Calculated properties

| Formula | Symmetry | Theory | Result |
|---|---|---|---|
| tetragonal KAlTe2 | I4/mcm, no. 140 | r2SCAN | mass per unit volume 4.07 g cm⁻³; cohesive energy 3.21 eV/atom |
| cubic Ga3AlBi4 | P-43m, no. 215 | HSE06 | mass per unit volume 6.93 g cm⁻³; energy relative to competing phases 4 meV/atom |
| orthorhombic CePtZn | Pnma, no. 62 | r2SCAN | mass per unit volume 10.77 g cm⁻³; energy relative to competing phases -47 meV/atom; cohesive energy 4.65 eV/atom; DOS at EF 1.42 per eV per atom |
| Ca2TiSnSi2O10 | P-1 | r2SCAN | mass per unit volume 4.05 g cm⁻³; energy relative to competing phases 1 meV/atom; cohesive energy 6.15 eV/atom |